low-density a-InGaZnO$_4$ model with ρ = 4.75 g·cm⁻³, O atom (bonded to 1 Ga and 2 Zn; 3.47 Å from the defect) at interstitial H (charge -1; as a hydroxyl; nearest metals Ga at 2.3 Å, Zn at 2.5 Å, Ga at 2.7 Å, Ga at 2.8 Å and Zn at 3.0 Å)
functional: r²SCAN
remark: such values missed their lab check; a learned potential made the glass; it may ionize in a larger cell; metals trap two of the electrons, and in HSE06 such forms are almost never as stable as charge +1; includes a lasting rearrangement of the glass
nuclear quadrupole coupling constant C_Q of ¹⁷O: 3.70 MHz
quadrupole asymmetry parameter η: 0.35